First-principles data

## Ag$_{7}$In (Fm$\bar{3}$m), Al substitutional on In, sublattice concentration 1/4
GGA-PBEsol results
substitution energy: -0.1 eV

## Ruddlesden-Popper Ba$_{2}$SnO$_{4}$ (I4/mmm), Pd substitutional on Sn, sublattice concentration 1/5
HSE results
remark: doubtful: two programs disagree under PBEsol
substitution energy: 4.2 eV

## BaIr$_{2}$In$_{9}$ (P6/mmm), Zn substitutional on In (10-fold site), sublattice concentration 1/18
r²SCAN+SOC results
remark: doubtful: it includes the strain energy of another functional's geometry
substitution energy: 0.3 eV

## VPt2Se4Te2 (C2/m), I substituting for Te, 1 in 6
vdW-DF2 results
remark: doubtful: it includes the strain energy of another functional's geometry
substitution energy: -0.4 eV

## beta-Si$_{3}$N$_{4}$, Li substitutional on Si, sublattice concentration 1/18
GGA-PBEsol results
remark: doubtful
substitution energy: 7.4 eV

## TaP (I41md), Br substituting for P, 1 in 18
r²SCAN+SOC results
remark: doubtful: it includes the strain energy of another functional's geometry
substitution energy: 3.1 eV

## Ca$_{2}$MgCu$_{3}$As$_{4}$ (P$\bar{4}$m2), Au substitutional on Cu (4-fold site), sublattice concentration 1/12
SevenNet-l3i5 (machine-learned potential) results
substitution energy: -0.3 eV

## RuPdAs (F$\bar{4}$3m), Ge substitutional on As, sublattice concentration 1/16
HSE results
substitution energy: 0.2 eV

## Y$_{9}$In$_{3}$O$_{2}$ (P$\bar{3}$m1), Cd substitutional on In (site 1 of 2), sublattice concentration 1/6
r²SCAN results
substitution energy: 0.7 eV

## wurtzite-stannite Cu$_{2}$CdSiSe$_{4}$, C substitutional on Se (site 2 of 3), sublattice concentration 1/16
GAM results
remark: doubtful: it includes the strain energy of another functional's geometry
substitution energy: 3.9 eV

## LaPtAs (P6$_{3}$/mmc), Ag substitutional on Pt, sublattice concentration 1/8
GGA-PBEsol results
substitution energy: 1.4 eV

## Cu$_{2}$GeS$_{3}$ (Fdd2), Se substitutional on S (site 1 of 3), sublattice concentration 1/12
GGA-PBEsol results
substitution energy: 0.4 eV

## LaY$_{2}$Pd$_{9}$ (P4/mmm), Ni substitutional on Pd (site 2 of 4), sublattice concentration 1/18
GGA-PBEsol results
substitution energy: 1.0 eV

## LaIrPtGa2 (Cmme), Sn substituting for Ga (5-fold site), 1 in 12
GGA-PBEsol results
substitution energy: 0.6 eV

## BaCu4As2 (R-3m), S substituting for As, 1 in 8
HSE results
substitution energy: -0.2 eV

## Ga$_{2}$Al$_{4}$N$_{3}$As$_{3}$ (P3m1), Se substitutional on As (next to 1 Al and 3 Ga), sublattice concentration 1/9
r²SCAN+SOC results
remark: doubtful: it includes the strain energy of another functional's geometry
substitution energy: 0.1 eV